Calculated properties

Sc2SbP in P63/mmc / HSE / theoretical VBM–CBM gap 0.00 eV
SiC in I212121, -1% biaxial strain in the (001) plane / r²SCAN / elastic strain energy 2.294 meV per atom / avg. in-plane stress (+ = tension) -3.312 GPa
Mo2GaC in #160 / r²SCAN / near-Fermi-level density of states (DOS, window half-width ≈ 0.2 eV) 0.482 states/eV per atom / average band velocity magnitude at E_F 4.822 10⁵ m/s / ħω_p (directional average) 5.070 eV / in-plane Drude plasma frequency 5.753 eV / Drude ħω_p (c-axis component) 3.305 eV / orientationally averaged ρλ figure of merit 11.22 10⁻¹⁶ Ω m²
Sr2Pb4Te5S in #12 / mBEEF / hole effective mass m_h* harmonically averaged over directions 0.194 m_e
TaNbMoAl in P4mm / r²SCAN / room-temperature resistivity 29.3 μΩ cm
Rb2Sc2F4Br3Cl in #107, -4.5% biaxial (001) strain at constant perpendicular cell length / r²SCAN / average nearest-neighbour interatomic distance 2.390 angstrom / min. Sc–1NN distance 1.942 angstrom / longest Sc bond length in the first coordination shell 1.942 angstrom
Sr2LaTaSe6 in #148 / GGA-PBEsol / stiffness matrix element C13 37.66 GPa / stiffness matrix element C33 58.60 GPa / stiffness matrix element C44 22.60 GPa / ν_VRH 0.331 / speed of sound (longitudinal, polycrystalline) 3.764 km/s / transverse sound velocity v_t of the polycrystalline aggregate 1.891 km/s
MoIr2Al in #123 / MACE-MPA-0 (machine-learned potential) / stiffness matrix element C44 167.6 GPa / ν_VRH 0.284 / speed of sound (longitudinal, polycrystalline) 5.878 km/s / transverse sound velocity v_t of the polycrystalline aggregate 3.229 km/s / θ_D from elastic constants 442.1 K